* Ag1 Ge2 Hf1(100) (space group P4/nmm), slab thickness = 9.6 Å: rev-vdW-DF2 (remark: doubtful: it includes the strain energy of another functional's geometry) surface energy 1.69 J/m2
* Al1 Ir1 Rh1 Zn1(110) (space group F-43m), slab thickness = 8.4 Å: OFR2 (remark: doubtful: it includes the strain energy of another functional's geometry) surface energy 2.20 J/m2
* Co1 Ti4 Zn3(110) (space group P4/mmm), slab thickness = 4.3 Å: PBEsol+SOC surface energy 1.92 J/m2
* Ge1 Ni1 Zr1(001) (space group Pnma), slab thickness = 10.9 Å: HSE06 hybrid DFT (remark: doubtful: it includes the strain energy of another functional's geometry) surface energy 2.58 J/m2
* Ti6Ta2Mo (space group P-3), (11-20) surface, 7.8 Å film: EAM (force field) (remark: doubtful) surface energy 1.59 J/m2
* Bi2 P1 Sn4(10-11) (space group R-3m), slab thickness = 7.4 Å: r2SCAN meta-GGA surface energy 0.34 J/m2
* Hf5SnSb2 (space group I4/mcm), (101) surface, 5.0 Å film: r2SCAN meta-GGA surface energy 1.19 J/m2
* Hf3 P1 Te3(010) (space group P21/m), slab thickness = 5.7 Å: vdW-DF-cx (remark: doubtful: it includes the strain energy of another functional's geometry) surface energy 1.23 J/m2
* Mg7 Sn1(100) (space group I4/mmm), slab thickness = 8.9 Å: BEEF-vdW (remark: doubtful: it includes the strain energy of another functional's geometry) surface energy 0.74 J/m2
* W3Mo (space group P4/nmm), (100) surface, 7.9 Å film: HSE06 hybrid DFT (remark: doubtful: it includes the strain energy of another functional's geometry) surface energy 4.44 J/m2
* Co3 Zn1(110) (space group P4/mmm), slab thickness = 7.1 Å: r2SCAN meta-GGA surface energy 2.05 J/m2
* K2 Na1 Nb1 Se4(001) (space group I-42m), slab thickness = 10.9 Å: DFT (PBEsol) surface energy 0.27 J/m2